compound	space group	system	theory	remark	result	experiment
RuMoN₂	R3̄m	-	DFT-PBE	-	density of states within about 0.2 eV of the Fermi level 0.722 states/eV per atom; mean Fermi velocity 4.548 10⁵ m/s	-
Ir₃Co₇	P3m1	-	r2SCAN+rVV10	-	density of states within about 0.2 eV of the Fermi level 0.861 states/eV per atom; spin polarisation near the Fermi level -37.52 %; largest spin moment on one atom 2.030 μB	-
PbSnTe₂	Pmma	+0.5% biaxial strain in the (001) plane	DFT (r2SCAN)	doubtful	density of states within about 0.2 eV of the Fermi level 0.064 states/eV per atom	-
Hf3Zr3C2N2	Pm	+1.6% biaxial strain in the (010) plane	DFT (r2SCAN)	-	density of states within about 0.2 eV of the Fermi level 0.535 states/eV per atom; energy relative to the unstrained cell 9.654 meV/atom; mean in-plane stress, positive in tension 6.436 GPa	-
In₃PSb₂	P3m1	-	DFT (r2SCAN)	-	density of states within about 0.2 eV of the Fermi level 0.031 states/eV per atom	-
Ti₂W₃CN₄	P3m1	-	revPBE	-	density of states within about 0.2 eV of the Fermi level 0.394 states/eV per atom	-
Hf₂CN	R3̄m	-1% biaxial strain in the (0001) plane	DFT-PBE	-	density of states within about 0.2 eV of the Fermi level 0.215 states/eV per atom; mean Fermi velocity 9.218 10⁵ m/s	-
fcc Ru	-	-	PBE+rVV10L	-	density of states within about 0.2 eV of the Fermi level 1.090 states/eV per atom; mean Fermi velocity 6.736 10⁵ m/s; shear modulus (Hill average) 196.1 GPa; Young's modulus (Hill average) 488.3 GPa; elastic constant C11 492.1 GPa; elastic constant C12 233.2 GPa	Ru (P63/mmc): shear modulus = 176 GPa; Ru (hcp, P63/mmc): Young's modulus = 431.49 GPa